Simulation summary

1. ordered MoS1.5Se0.5 in C2/m, two-dimensional crystal, thickness of 3 layers: HSE06@PBE calculated minimum vertical band gap 1.965 eV